{"formula": "phenacite-type germanium nitride", "xc": "DFT (PBE)", "calculated density [g cm⁻³]": 5.104, "mean nearest-neighbour distance [Å]": 1.854, "a [Å]": 8.130, "unit-cell edge length c [Å]": 3.114, "average distance from Ge to its 4 nearest neighbors [Å]": 1.857, "experiment": "a = 8.028, c = 3.077 Å (β); Ge3N4 (hexagonal): density 5.25 g/cm³ (powder, 298 K)"}
{"formula": "(0001) α-titanium surface", "case": "d_slab = 9.3 Å", "xc": "RPBE", "remark": "doubtful: it includes the strain energy of another functional's geometry", "surface energy [J/m²]": 1.86, "experiment": "Ti (P63/mmc): mean surface energy 1.7 J/m²"}
{"formula": "(11-20) CoAg surface", "sg": "P-6m2, #187", "case": "d_slab = 4.1 Å", "xc": "RPBE", "remark": "doubtful: it includes the strain energy of another functional's geometry", "surface energy [J/m²]": 0.90}
{"formula": "ScInN2", "case": "(100) film, about 10 Å thick ({110} on the underlying cubic axes), with Y for the outermost Sc", "xc": "DFT (PBE)", "electron affinity χ [eV]": 2.90}
{"formula": "(001) ordered Sc0.5Ga0.5N surface", "sg": "Fd-3m, #227", "case": "d_slab = 10.9 Å", "xc": "DFT (PBEsol)", "mean nearest-neighbour distance [Å]": 2.132, "slab thickness between the outermost nuclei [Å]": 8.768, "shortest interatomic distance d_min [Å]": 2.067}
{"formula": "ZrNi4Sn", "sg": "F-43m, #216", "case": "Ga_Sn, on 1 of 4 sublattice sites", "xc": "DFT (r2SCAN)", "mean density of states in a window of roughly ±0.4 eV centred on EF [states/eV per atom]": 0.826}
{"formula": "indium arsenide (InAs)", "case": "(110) surface slab, ≈9 Å thick, As → Sb substitution at the outermost As sites", "xc": "r²SCAN+D3(BJ)", "electron affinity χ [eV]": 3.85}
{"formula": "ZrTa2C3", "sg": "P-3m1, #164", "xc": "DFT (r2SCAN)", "mean density of states in a window of roughly ±0.4 eV centred on EF [states/eV per atom]": 0.281}
{"formula": "(010) TiVSi4 surface", "sg": "P21/m, #11", "case": "d_slab = 3.6 Å", "xc": "DFT (r2SCAN)", "remark": "doubtful: it includes the strain energy of another functional's geometry", "surface energy [J/m²]": 1.69}
{"formula": "(100) ordered Ge0.5Si0.5O2 surface", "sg": "Cmmm, #65", "case": "d_slab = 9.2 Å", "xc": "DFT (PBE)", "valence band maximum below the vacuum level [eV]": 7.76}
{"formula": "(110) LiRhAl2 surface", "sg": "Fm-3m, #225", "case": "d_slab = 12.7 Å", "xc": "DFT (PBE)", "mean density of states in a window of roughly ±0.2 eV centred on EF [states/eV per atom]": 0.391}
{"formula": "LiO4Br", "case": "Se_Br in a sheet, on 1 of 4 sublattice sites", "xc": "hybrid DFT (HSE06)", "electron affinity χ [eV]": 8.40}
{"formula": "CuPt-ordered Ga2PAs", "sg": "R3m", "case": "(11-20) surface, 8.0 Å film", "xc": "HSE06@PBE", "valence band maximum below the vacuum level [eV]": 5.52}
{"formula": "(11-20) InScZnO4 surface", "sg": "R3m, #160", "case": "d_slab = 8.5 Å", "xc": "PBE0", "computed Eg^dir [eV]": 4.187}
{"formula": "tin dioxide (SnO2)", "sg": "P3121, #152", "case": "(0001) surface plane, d_slab = 10.4 Å", "xc": "HSE06@PBE", "computed Eg^dir [eV]": 3.380, "experiment": "bulk SnO2 (rutile, P42/mnm): band gap 3.54 eV (298 K, direct)"}
{"formula": "(111) RuAg2 surface", "sg": "Fm-3m, #225", "case": "d_slab = 7.2 Å", "xc": "DFT (PBEsol)", "DOS at EF [states/eV per atom]": 0.841, "spin polarisation near the Fermi level [%]": -67.71, "maximum site-projected spin moment [μB]": 1.779}
{"formula": "RhIrO4", "sg": "Cmmm, #65", "case": "Va_O^{0} (next to 2 Ir and 1 Rh), simulation box of 24 atoms", "xc": "DFT (PBEsol)", "mean density of states in a window of roughly ±0.4 eV centred on EF [states/eV per atom]": 0.474}
{"formula": "(100) IrPtSi2 surface", "sg": "Pmn21, #31", "case": "d_slab = 5.3 Å", "xc": "DFT (PBE)", "mean density of states in a window of roughly ±0.4 eV centred on EF [states/eV per atom]": 0.428}
{"formula": "W2GeSi3", "sg": "P4mm", "case": "(110) surface, 6.9 Å film", "xc": "DFT (PBE)", "vacuum work function [eV]": 4.34}
{"formula": "ordered In0.5Ga0.5Se", "sg": "C2/m, #12", "case": "2D form, N = 2 layers", "xc": "HSE06@PBE", "computed Eg^dir [eV]": 1.720}
{"formula": "ZnSiN2", "sg": "R3m", "case": "(11-20) surface, 6.1 Å film", "xc": "DFT (PBEsol)", "computed energy gap [eV]": 1.47}
{"formula": "(100) W3Ge2Si4 surface", "sg": "Fmm2, #42", "case": "d_slab = 6.9 Å", "xc": "DFT (r2SCAN)", "mean density of states in a window of roughly ±0.2 eV centred on EF [states/eV per atom]": 0.563}
{"formula": "MnPtPd2Ni4", "sg": "P4mm, #99", "case": "Ir_Pt, on 1 of 4 sublattice sites", "xc": "DFT (PBEsol)", "mean density of states in a window of roughly ±0.4 eV centred on EF [states/eV per atom]": 1.371, "spin polarisation near the Fermi level [%]": -17.95, "net magnetic moment of the simulation cell (spin only) [μB]": 24.61, "maximum site-projected spin moment [μB]": 3.268}
{"formula": "(11-20) NiCuIn surface", "sg": "P3m1, #156", "case": "d_slab = 8.7 Å", "xc": "DFT-LDA", "mean density of states in a window of roughly ±0.2 eV centred on EF [states/eV per atom]": 0.594}